Computed values

[LDA] 2H-lead iodide: lowest optical-branch frequency at the BZ center (negative for an imaginary mode) = 65.86 cm-1
[PET-OMat-S (machine-learned potential)] GeSi3O8 in C2/m, +0.5% biaxial strain in the (001) plane: V/N = 8 Å³/atom
[PET-MAD-S 1.6 (machine-learned potential)] trigonal In3Al3N5P in P3m1, +0.75% equibiaxial strain in (0001): V/N = 14 Å³/atom
[PBEsol] rhombohedral TiTaC2 in R-3m: V/N = 10 Å³/atom